First-principles data

According to LDA, Mg incorporated on the In sublattice (Mg_In) in InCu₂Ca₅ [Fmmm, orthorhombic] (1 of 4 replaced) has a DOS within ~0.4 eV of E_F of 0.707 states/eV per atom.

At the BEEF-vdW level, the neutral Pt vacancy (V_Pt) (site 4 of 4) in Pt₄HfSe₉Te [P3m1, trigonal] (supercell size: 45 atoms) shows a DOS within ~0.4 eV of E_F of 0.332 states/eV per atom.

At the r2SCAN+SOC level, Sc substituting for Hf in HfRuGa5 [P4/mmm] (1 in 4) shows a DOS within ~0.4 eV of E_F of 0.324 states/eV per atom.

According to r²SCAN, a neutral interstitial N atom (Nᵢ) in PtSc₆Te₂ [P31m, trigonal] (supercell size: 27 atoms) has a DOS within ~0.4 eV of E_F of 0.865 states/eV per atom.